Computed values

[r²SCAN+rVV10] C2/m TaSb2(001) on Fm-3m Rb2O(100), fit 2: shortest interatomic distance across the interface = 1.95 Å, interface dipole (ID) = 3.11 eV
[r²SCAN+rVV10] Pm-3m Ti3AlN(110) on R-3m RbErS2(10-14): shortest interatomic distance across the interface = 2.43 Å, interface dipole (ID) = 0.764 eV
[r²SCAN+rVV10] film of hexagonal NiAs(10-10) on cubic CaS(100): shortest interatomic distance across the interface = 2.57 Å, interface dipole (ID) = 1.02 eV
[r²SCAN+rVV10] film of tetragonal V3B2(201) on tetragonal SnO2(100): shortest interatomic distance across the interface = 1.41 Å, interface dipole (ID) = -1.35 eV
[r²SCAN+rVV10] film of hexagonal Cr2AlC(0001) on cubic ZrO2(111): shortest interatomic distance across the interface = 1.99 Å, interface dipole (ID) = 0.746 eV
[r²SCAN+rVV10] film of tetragonal Zr5Te4(100) on cubic ThNiSn(110): shortest interatomic distance across the interface = 2.51 Å, interface dipole (ID) = 0.112 eV
[r²SCAN+rVV10] film of tetragonal CuInS2(110) on cubic PbTiO3(110): shortest interatomic distance across the interface = 2.21 Å, interface dipole (ID) = 1.15 eV
[r²SCAN+rVV10] film of cubic Ta(110) on rhombohedral InSe(0001), coincidence cell 2: shortest interatomic distance across the interface = 2.52 Å, interface dipole (ID) = -0.257 eV